DFT-HSE06 predicts that a (0001) film of RuIr2Co2 (about 10 Å thick (on the ordered crystal's own axes), with Rh for the outermost Ir) has a DOS near EF (about ±0.2 eV) of 0.376 states/eV per atom, a spin polarization P close to the Fermi level of -33.07 % and a maximum spin magnetic moment on a single atom of 2.334 μB. DFT-r2SCAN gives a thin film exposing the (10-10) face of Y3CuAl5 intermetallic (slab thickness of about 12 Å, indexed in the ordered cell, Y atoms nearest the surface replaced with La) a DOS near EF (about ±0.2 eV) of 0.527 states/eV per atom. DFT-r2SCAN gives the (11-20) surface of PtCu6 (R-3) (10.2 Å film) a DOS near EF (about ±0.2 eV) of 0.352 states/eV per atom. DFT-HSE06 gives a (0 1 0)-oriented surface of orthorhombic TaCo intermetallic (No. 63) (slab thickness = 12.4 Å) a DOS near EF (about ±0.2 eV) of 0.510 states/eV per atom. DFT-PBEsol predicts that a (110) film of ScPtGaAl (about 12 Å thick (on the ordered crystal's own axes), with Lu for the outermost Sc) has a DOS near EF (about ±0.2 eV) of 0.483 states/eV per atom. DFT-PBEsol predicts that a (1 0 1)-oriented surface of tetragonal Mg2Pd intermetallic (No. 140) (slab thickness = 8.4 Å) has a DOS near EF (about ±0.2 eV) of 0.386 states/eV per atom. DFT-HSE06 gives tetragonal Hf2Sb (hafnium antimonide) (No. 139) a DOS near EF (about ±0.2 eV) of 0.660 states/eV per atom and an average band velocity magnitude at EF of 3.506 10⁵ m/s. DFT-r2SCAN predicts that a (1 0 0)-oriented surface of tetragonal LaPt2Zn2 intermetallic (No. 139) (slab thickness = 6.0 Å) (remark: doubtful) has a DOS near EF (about ±0.2 eV) of 0.322 states/eV per atom. DFT (LDA) gives MgNiN (P4/mmm) a DOS near EF (about ±0.2 eV) of 0.665 states/eV per atom, an average band velocity magnitude at EF of 3.318 10⁵ m/s, a maximum spin magnetic moment on a single atom of 0.000 μB and a spin polarization P close to the Fermi level of -7.12 %. DFT-PBEsol predicts that a (1 0 0)-oriented surface of tetragonal Mg3Si2 (magnesium silicide) (No. 96) (slab thickness = 7.8 Å) has a DOS near EF (about ±0.2 eV) of 0.291 states/eV per atom. SG4 gives a (101) film of Th2Ge (about 12 Å thick, with Zn for the outermost Ge) a DOS near EF (about ±0.2 eV) of 1.165 states/eV per atom. r2SCAN+rVV10+SOC gives a sheet of PtNb2Se6 (C2/m) (2 layers) a DOS near EF (about ±0.2 eV) of 0.185 states/eV per atom.